DFT results

ordered Hf0.5Zr0.5Si (space group P4/mmm, no. 123), +2% uniaxial strain along [100] by SevenNet-l3i5 (machine-learned potential) => E_strain 1.184 meV/atom, longitudinal stress in uniaxial tension (+) or compression (−) 0.992 GPa
Hg2Zn5Te7 (space group I-4m2, no. 119) by optB86b-vdW => theoretical minimum direct band gap 0.393 eV
SiH2Br2 (space group C2/c, no. 15), at 4 GPa by r²SCAN+D3(BJ) => volume 17 A^3/atom
γ′-tetracobalt nitride, at 16 GPa by SCAN => volume 10 A^3/atom